First-principles data

Formula & Symmetry & Theory & Result \\
\hline
Na4Ba3As4 & Immm & r²SCAN+rVV10 & hole mass (along b) 0.27 m_e; hole mass (along a) 0.71 m_e; hole mass (along c) 3.2 m_e \\
K3PtHS2O6Cl2 & Cmc21 & DFT-r2SCAN & hole mass (along c) 8.1 m_e \\
La$_{3}$BeScS$_{7}$ & P6$_{3}$ & DFT-r2SCAN & hole mass (in the ab plane) 1.2 m_e; hole mass (along c) 0.91 m_e \\
TbTmH2Br4 & P-6m2 & r²SCAN+rVV10 & hole mass (in the ab plane) 1.8 m_e; hole mass (along c) 1.1 m_e \\